First-principles data

Within optB86b-vdW on r2SCAN geometries, Co migration by the vacancy mechanism in Ti3SiC2 [P63/mmc] (on Si's site, paired with a vacancy of Si) (remark: the same calculation in r2SCAN missed its lab check; a lower path may be missing; diffusion in real samples may be far faster) is found to have an activation energy of diffusion with equilibrium vacancies, referenced to bulk Si of 3.03 eV. Within rev-vdW-DF2, the band of the Ge-H stretch of GeH bonded to B, Ge and two Si (one mode per cell) at the reacting site after the step BH3(g) → BH2* + H* (at the two atoms of one dimer (bare Ge and bare Ge)) on clean 2×1-reconstructed Si(001) surface (in-plane cell area of 2.4 nm²) (remark: the product may have lower forms) is found to have an average interatomic distance in the bonds that stretch of 1.566 Å.